Calculations on Ga5AlN6 (P31m) (+1.5% biaxial strain in the (0001) plane) with GFN1-xTB (tight binding) yield a strain energy per atom of 3.793 meV/atom and a mean in-plane stress (negative in compression) of 3.047 GPa.
With CHGNet 0.3.0 (machine-learned potential), we obtain for cubic ordered Ba0.5Sr0.5TiO3 (Fm-3m) (-2% uniaxial strain along [001]) a strain energy per atom of 3.402 meV/atom and a uniaxial stress σ (positive in tension) of -4.435 GPa.
With PET-OMat-S (machine-learned potential), we obtain for RbZrBr3 (P63/mmc) (+4.5% shear strain between [1-100] and [11-20]) (remark: doubtful: the cells may differ in a second way, such as a distortion that only some of them made, so their differences needn't come from the stated change) a strain energy per atom of -6.897 meV/atom and a shear stress of 0.208 GPa.
Calculations on hexagonal NiPdSi (P-62m) (-1% biaxial strain in the (11-20) plane) with PET-OMat-S (machine-learned potential) yield a strain energy per atom of 1.681 meV/atom and a mean in-plane stress (negative in compression) of -2.147 GPa.
Calculations on monoclinic ordered Ta0.5Nb0.5P (Pc) (+1.5% biaxial strain in the (001) plane) with LDA yield a strain energy per atom of 8.908 meV/atom and a mean in-plane stress (negative in compression) of 6.313 GPa.
With PBEsol, we obtain for Zn2ScAl3O8 (R-3m) (-0.8% biaxial strain in the (0001) plane) a strain energy per atom of 1.647 meV/atom and a mean in-plane stress (negative in compression) of -3.057 GPa.
With SevenNet-0 (machine-learned potential), we obtain for hexagonal Pd5Ca (P6/mmm) (+1.6% biaxial strain in the (0001) plane) a strain energy per atom of 4.477 meV/atom and a mean in-plane stress (negative in compression) of 2.349 GPa.
With SevenNet-0 (machine-learned potential), we obtain for hexagonal Nb3Te4 (P6_3/m) (-3% uniaxial strain along [1-100], other dimensions held) a strain energy per atom of 6.288 meV/atom and a uniaxial stress σ (positive in tension) of -2.603 GPa.
With GFN1-xTB (tight binding), we obtain for rhombohedral ordered GaP0.25As0.75 (R3m) (-0.5% biaxial strain in the (0001) plane) a strain energy per atom of 0.477 meV/atom and a mean in-plane stress (negative in compression) of -0.654 GPa.
With PET-OMat-S (machine-learned potential), we obtain for ZrNb2MoN4 (Cm) (+3% biaxial strain in the (100) plane) a strain energy per atom of 25.59 meV/atom and a mean in-plane stress (negative in compression) of 11.16 GPa.
With PET-OMAD-S+D3(BJ) (machine-learned potential), we obtain for Ge5SiN8 (R-3m) (-2.4% uniaxial strain along [1-100]) a strain energy per atom of 8.086 meV/atom and a uniaxial stress σ (positive in tension) of -11.45 GPa.
With PET-OMAD-S (machine-learned potential), we obtain for cubic LaCd4Ba (F-43m) (-0.75% uniaxial strain along [001]) a strain energy per atom of 0.242 meV/atom and a uniaxial stress σ (positive in tension) of -0.386 GPa.
With Stillinger-Weber (force field), we obtain for Cd3HgSTe3 (Pm) (+1% biaxial strain in the (100) plane) a strain energy per atom of 1.685 meV/atom and a mean in-plane stress (negative in compression) of 0.856 GPa.
With PBEsol, we obtain for Sn3GeO8 (I-42m) (-1.2% biaxial strain in the (001) plane) a strain energy per atom of 4.112 meV/atom and a mean in-plane stress (negative in compression) of -5.099 GPa.
Calculations on wolframite-type TaScO4 (P2/c) (-4.5% biaxial strain in the (001) plane, other dimensions held) with PBEsol yield a strain energy per atom of 65.57 meV/atom and a mean in-plane stress (negative in compression) of -21.55 GPa.
With SevenNet-0 (machine-learned potential), we obtain for Fe2NiNO (I4mm) (-1.6% biaxial strain in the (100) plane) a strain energy per atom of 9.831 meV/atom and a mean in-plane stress (negative in compression) of -10.23 GPa.